formula  space group  case  method  remark  result
orthorhombic MoCu2O4  Fddd  point defect Ta_Mo  r2SCAN, against HSE06's band edges  -  acceptor ionization energy 0.14 eV; min(ET − EV, EC − ET) for the deepest defect level 0.14 eV
Na3LiHf2S6  C2/m  In on Hf's site  r2SCAN, against HSE06's band edges  -  acceptor ionization energy 0.60 eV; min(ET − EV, EC − ET) for the deepest defect level 0.60 eV
tetragonal ZnCdGe2P4  I-4  point defect C_P  a hydrogen-like model (on r2SCAN's band mass)  a hydrogen-like estimate  acceptor ionization energy 0.03 eV; min(ET − EV, EC − ET) for the deepest defect level 0.03 eV
monoclinic Zn2Cd2TeSe3  C2  point defect Ag_Cd  r2SCAN+rVV10, against HSE06's band edges  -  acceptor ionization energy 0.57 eV; min(ET − EV, EC − ET) for the deepest defect level 0.57 eV; photon energy ħω_max at the maximum of the defect emission band 1.05 eV; classical barrier for nonradiative carrier capture 1.81 eV